First-principles data

Q: What does DFT (r2SCAN) give for F-43m BAs containing 5.7×10²⁰ cm⁻³ of Si_As defects (1.56% of As sites) (periodic array of neutral dopants, at the undoped r2SCAN lattice, site symmetry -43m) (remark: not checked against measurements)?
A: The mean bond distance between the silicon atom and its first neighbours is 2.034 Å, the deviation of the silicon position from the ideal site is 0.00 Å and the average nearest-neighbor distance of the replaced atom in the undoped crystal is 2.072 Å.

Task: estimate the DFT (r2SCAN) result for crystalline BAs (F-43m) containing 3.12 Si_B impurities per hundred B sites (1.1×10²¹ cm⁻³) (periodic array of neutral dopants, at the undoped r2SCAN lattice, site symmetry -43m) (remark: not checked against measurements).
Answer: mean bond distance between the silicon atom and its first neighbours 2.273 Å, deviation of the silicon position from the ideal site 0.00 Å and average nearest-neighbor distance of the replaced atom in the undoped crystal 2.072 Å